First-principles data

When the recoil ejection of SiHCl2 from the surface of H-covered Si(110) (one H on each first-layer Si) after incorporating 4.8 HCl units per nm² of surface (kick along the outward normal to the group SiHCl2 as a whole, which has 1 Si-Si bond to the surface and whose Si lies 1.91 Å below the highest atom, 1.25 nm² cell at 0 K, one trajectory after a recoil of 4.862 eV) is calculated with r²SCAN molecular dynamics (remark: may be off, as the trajectory didn't conserve energy well), the maximum atomic displacement in the slab as the SiHCl2 clears the surface is 2.19 Å.